According to DD-PBE0 on r2SCAN+rVV10 geometries, TiO2 in its anatase form ((100) film at -1% biaxial strain, space group Imma) (remark: not checked against measurements) has a calculated band-gap energy of 3.48 eV. According to HSE06 on r2SCAN+rVV10 geometries, Si-doped tetragonal Hf0.5Zr0.5O2 (P42/nmc) with 6.25% of the cation sites substituted (clamped to the polar phase's (111) plane at -3% biaxial strain, in its own lowest orientation, one quasi-random Hf15Zr15Si2O64 cell) (remark: not checked against measurements; the tetragonal cell is distorted, and is tetragonal only on average) has a calculated band-gap energy (counting any defect levels) of 5.79 eV. At the DD-PBE0 on r2SCAN+rVV10 geometries level, Sn-substituted anatase TiO2 (1 Sn on Ti sites per 8 formula units) ((101) film at 0% biaxial strain, space group P-42m) (remark: not checked against measurements) shows a calculated band-gap energy of 3.64 eV. At the HSE06 on r2SCAN+rVV10 geometries level, wurtzite GaN with 25% Yb on the cation sublattice (stress-free, one quasi-random Ga36Yb12N48 cell, uniform polarization reversal through the layered hexagonal structure) (remark: 4f levels left out) shows a calculated band-gap energy (at the transition state) of 2.29 eV. At the DFT-PBEsol level, HfO2 in space group Pca2₁ (No. 29) ((001) film at +2% biaxial strain) (remark: not checked against measurements) shows a calculated band-gap energy of 4.39 eV. According to DFT-r2SCAN, Sn-doped tetragonal ZrO2 (P42/nmc) with 18.8% of the cation sites substituted (stress-free, one quasi-random Zr26Sn6O64 cell) (remark: not checked against measurements) has a calculated band-gap energy (counting any defect levels) of 4.28 eV. At the DFT (LDA) level, O-deficient orthorhombic Pca2_1 Hf0.5Zr0.5O2 with uncompensated vacancies on 1.56% of the O sites ((111) film at -2% biaxial strain, one quasi-random Hf16Zr16O63 cell) (remark: not checked against measurements) shows a calculated band-gap energy (counting any defect levels) of 1.35 eV. According to HSE06 on r2SCAN+rVV10 geometries, Pca2₁ ZrO2 with 6.25% Er on cation sites, compensated by vacancies on 1.56% of O sites (stress-free, one quasi-random Zr30Er2O63 cell, uniform polarization reversal with the polar and spacer layers swapping roles) (remark: 4f levels left out) has a calculated band-gap energy (at the transition state) of 5.15 eV.